## Cu$_{2}$MnGeS$_{2}$Te$_{2}$ in No. 5
DFT-r2SCAN results
mean distance from the Mn site to its 4 nearest neighbours: 2.584 Å